DFT results

ZrRhSn (P-62m), r2SCAN structure by r2SCAN + SOC + Boltzmann transport with a constant mean free path (remark: the same calculation in r2SCAN missed its lab check; so anisotropic that a polycrystal's value can lie far from the mean) => apparent charge-carrier density from the modulus of the mean Hall constant at 295 K 0.267 ×10²² cm⁻³, Hall mobility per nm of mean free path at 295 K 6.67 cm² V⁻¹ s⁻¹
a regular Si-Si bond with added H and NH2 near the interface of SiO2 on Si(001) (model 2), 1.9 Å into the Si from interface 1 by DFT-r2SCAN (remark: one site in one model; a lower structure may be missing; not checked against measurements) => passivation reaction energy (negative if exothermic) exchanging atoms with H2 molecules and N2 molecules (Fermi level at mid-gap of Si) -0.98 eV, passivation reaction energy (negative if exothermic) from NH3 (Fermi level at mid-gap of Si) 0.01 eV
Ta-Be compound Ta3Be2 (P4/mbm, No. 127), r2SCAN structure by DFT-PBEsol => average Fermi velocity 4.00 ×10⁵ m/s
O on As's site with added H near the interface of Al2O3 on As-terminated In0.5Ga0.5As(001), 4.4 Å into the In0.5Ga0.5As from interface 1, the upper As-terminated (001) face of In0.5Ga0.5As against Al2O3 by DFT-r2SCAN (remark: one site in one model; a metastable level in HSE06; its depth differs with its charge; the same calculation in HSE06 missed its lab check) => E_t − E_v (+2/+1), In0.5Ga0.5As 0.03 eV